Simulation summary

Si: silicon with 1 C, 1 F and 1 H added, and 3 Si removed, in charge state −1, structure db6ea8 by PBEsol => energy from the start -2.40 eV